## rhombohedral Cd5SeTe4 (R3m), bismuth atom occupying a tellurium lattice site (site 1 of 4), 1 out of 16
DFT (PBE) results
remark: doubtful: the moment doesn't fit the electron count, so bands are partly filled on this k-mesh
calculated gap between the highest occupied and lowest unoccupied levels: 0.000 eV

## cubic Mg (magnesium) (Fm-3m), (3 1 1) surface plane, film thickness 5.4 Å
PET-MAD-S 1.6 (machine-learned potential) results
surface energy γ: 0.8 J/m^2
experiment: Mg (P63/mmc): mean surface energy 0.79 J/m²

## trigonal MoSeTe (P-3m1), ultrathin sheet, 3-layer
DFT (LDA) results
cleavage energy: 0.2 J/m^2

## (1 1 0) B2 ruthenium aluminide surface, film thickness 10.5 Å
DFT (PBE) results
remark: doubtful: it includes the strain energy of another functional's geometry
surface energy γ: 2.3 J/m^2